Calculated properties

[DFT (PBEsol)] tetragonal zircon BiVO4 [I41/amd] (remark: doubtful: it includes the strain energy of another functional's geometry): ΔE relative to I41/a = -1.02 meV atom⁻¹